When a neutral Sr monovacancy (site 2 of 5) in Sr14CaMg (P4/mmm) (cell size N_atoms = 32) is calculated with DFT-PBEsol, the density of states within about 0.4 eV of the Fermi level is 1.313 states/eV per atom. We ran DFT-r2SCAN on a neutral Co monovacancy in MnCoAl2 (Fm-3m) (cell size N_atoms = 32) and found that its density of states within about 0.4 eV of the Fermi level is 0.569 states/eV per atom, its spin polarisation near the Fermi level is -44.15 %, its net spin moment of the cell is 34.76 μB and its largest spin moment on one atom is 3.530 μB.